HSE06 hybrid DFT gives V_O near the a-ZrO₂/a-Al₂O₃ interface (z = 0.3 Å into a-Al₂O₃ (z = 0 at interface 2), bonding neighbors: 1 Al, 2 Zr) (remark: one site in one model; a metastable level; this method missed its lab check) a (+1/0) charge transition level above the VBM of amorphous ZrO₂ of 3.48 eV, a trap depth below the conduction band of amorphous ZrO₂, +1/0 transition of 1.59 eV, a (+1/0) charge transition level above the VBM of amorphous Al₂O₃ of 3.09 eV and a trap depth below the conduction band of amorphous Al₂O₃, +1/0 transition of 2.35 eV.